compound & symmetry & case & theory & remark & result \\
\hline
Co3PdNi2 & P3m1 & - & EAM (force field) & - & lowest optical phonon at the zone centre (negative if imaginary) 59.13 cm⁻¹ \\
Ti3Fe8Al & R3m & neutral Ti vacancy (next to 1 Al, 12 Fe and 3 Ti), 36-atom cell & PBEsol & doubtful & density of states within about 0.4 eV of the Fermi level 0.934 states/eV per atom; spin polarisation near the Fermi level 0.96 %; net spin moment of the cell 31.85 μB; largest spin moment on one atom 1.634 μB \\
tetragonal Rb3NiO2 (100) surface & P42/mnm & 6.2 Å film & HSE06 & - & ionization potential 1.96 eV \\
rhombohedral BaNi4O8 & R-3m & B-for-O substitution (site 1 of 2), 1 in 16 & PBEsol+DMFT & - & largest lasting moment of a d shell in the paramagnet 1.856 μB; largest instantaneous moment of a d shell 1.900 μB \\